Q: What does LDA give for Ca2Ag2Te2ICl (C2/m) (remark: doubtful: it includes the strain energy of another functional's geometry)?
A: The ΔH_f is -1.30 eV/atom.

Q: What does HSE06 give for NiPo (P63/mmc) (remark: doubtful: it includes the strain energy of another functional's geometry)?
A: The ΔH_f is -0.08 eV/atom.

Q: What does rev-vdW-DF2 give for a sheet of W₂SeTe₃ (P2₁/m) (1 layer)?
A: The ΔH_f is -0.08 eV/atom.

Q: What does PBEsol give for BaCu2Si (P63/mmc)?
A: The ΔH_f is -0.29 eV/atom.

Task: estimate the r²SCAN+D3(BJ) result for Sc₄AgAuHgAl (C2/m) (remark: doubtful: it includes the strain energy of another functional's geometry).
Answer: ΔH_f -0.55 eV/atom

Task: estimate the PET-OMat-S (machine-learned potential) result for Pb₄Sn₄SeS₅Te₂ (Fmm2).
Answer: ΔH_f -0.42 eV/atom

Task: estimate the HSE06 result for Sr₂Si₃ (Cmcm) (remark: doubtful: it includes the strain energy of another functional's geometry).
Answer: ΔH_f -0.37 eV/atom

Q: What does HSE06 give for BaPd4B (Pnma) (remark: doubtful: it includes the strain energy of another functional's geometry)?
A: The ΔH_f is -0.63 eV/atom.

Task: estimate the r2SCAN result for Sn8C4AsPSe2 (Imm2).
Answer: ΔH_f 0.62 eV/atom

Q: What does PBEsol give for Rb₂SnBr₂Cl₄ (I4/mmm)?
A: The ΔH_f is -1.49 eV/atom.

Task: estimate the r²SCAN+D3(BJ)-ATM result for hexagonal perovskite Ba₅Nb₄O₁₅.
Answer: ΔH_f -3.25 eV/atom

Q: What does PBEsol give for Sn₄Hg₂Se₃Te₃ (Pm)?
A: The ΔH_f is -0.27 eV/atom.

Task: estimate the SevenNet-0 (machine-learned potential) result for Ni3Fe (P63/mmc).
Answer: ΔH_f -0.04 eV/atom

Q: What does PBEsol give for RhCo₂Ni (I4/mmm)?
A: The ΔH_f is 0.04 eV/atom.

Task: estimate the r2SCAN result for CsI₄ (P2₁/c).
Answer: ΔH_f -0.97 eV/atom

Q: What does rev-vdW-DF2 give for Mo₄TeS₇ (R3m)?
A: The ΔH_f is -0.93 eV/atom.

Q: What does r2SCAN give for Ti₃Au₄ (I4/mmm)?
A: The ΔH_f is -0.48 eV/atom.

Q: What does r²SCAN+rVV10 give for ZnCdSn₂As₄ (P1) (remark: doubtful: it includes the strain energy of another functional's geometry)?
A: The ΔH_f is -0.20 eV/atom.

Q: What does PET-OMat-S (machine-learned potential) give for Ca₄Ag₃AuPb₈ (I4̄2m)?
A: The ΔH_f is -0.32 eV/atom.

Task: estimate the SevenNet-0 (machine-learned potential) result for Cu₈P (I4/mmm).
Answer: ΔH_f -0.02 eV/atom

Task: estimate the HSE06 result for Ge₅Se₅S (Cm) (remark: doubtful: it includes the strain energy of another functional's geometry).
Answer: ΔH_f -0.12 eV/atom

Q: What does r2SCAN give for orthorhombic PdS₂ (remark: doubtful: it includes the strain energy of another functional's geometry)?
A: The ΔH_f is -0.36 eV/atom.
Experiment gives PdS2 (Pbca) a formation enthalpy of -81.2 kJ/mol (298 K).

Q: What does rVV10 give for InBi2Se4 (R-3m)?
A: The ΔH_f is -0.38 eV/atom.

Task: estimate the MACE-MPA-0 (machine-learned potential) result for HfCo₂Ga (P6₃/mmc).
Answer: ΔH_f -0.40 eV/atom

Q: What does r2SCAN give for Ru4Ni (Immm)?
A: The ΔH_f is 0.12 eV/atom.

Task: estimate the PET-OMat-S (machine-learned potential) result for Ta2MoW2CrN6 (C2/m).
Answer: ΔH_f -0.58 eV/atom

Task: estimate the rev-vdW-DF2 result for Hf₃ZrS₈ (R3̄m).
Answer: ΔH_f -1.72 eV/atom

Q: What does PBEsol give for MnGaAl2 (I4/mmm)?
A: The ΔH_f is -0.17 eV/atom.

Task: estimate the GAM result for Zr4NiP (P4/mcc) (remark: doubtful: it includes the strain energy of another functional's geometry).
Answer: ΔH_f -0.53 eV/atom

Task: estimate the MACE-MPA-0 (machine-learned potential) result for Nb₂Mo₃ (R3̄m).
Answer: ΔH_f -0.11 eV/atom

Task: estimate the PET-OMat-S (machine-learned potential) result for CuAlSSe (Cc).
Answer: ΔH_f -0.72 eV/atom

Task: estimate the r2SCAN result for TaNb3Ru5Co (Cm).
Answer: ΔH_f -0.26 eV/atom